Simulation summary

When orthorhombic Ba₂Ge₄Ir₄Mg in Cmcm, orthorhombic is calculated with r²SCAN, the volume is 20.9 Å³/atom.

We ran r2SCAN+rVV10 on monoclinic Cl₅Gd₂ in P2₁/m, monoclinic and found that its volume is 24.7 Å³/atom.